crystal & symmetry & method & remark & energy of mixing from NaLiNb2O6 and NaLiTa2O6 in the R3 structure [meV/atom] \\
\hline
NaLiTaNbO$_6$ & R3 & r2SCAN+rVV10 & doubtful: it includes the strain energy of another functional's geometry & 0.568 \\